{"compound": "O₄PdTe", "space_group": "P2₁/c, no. 14", "method": "r2SCAN", "bulk modulus [GPa]": 163}
{"compound": "CaF₈Y₂", "space_group": "Cm, no. 8", "method": "r2SCAN", "bulk modulus [GPa]": 79}
{"compound": "C₁₂H₁₄Cl₄N₂O₂U", "space_group": "P1̄, no. 2", "method": "r²SCAN+rVV10", "bulk modulus [GPa]": 17}
{"compound": "MgN₂Ta", "space_group": "P4/mmm, no. 123", "method": "r2SCAN", "bulk modulus [GPa]": 277}